Ag5Cu (space group Pmmm) was studied in r2SCAN+SOC (remark: doubtful: it includes the strain energy of another functional's geometry), where its energy of formation equals 0.06 eV/atom.
Within DFT (PBEsol), IrAsS (space group Pca21) is found to have an elastic Debye temperature of 444.2 K.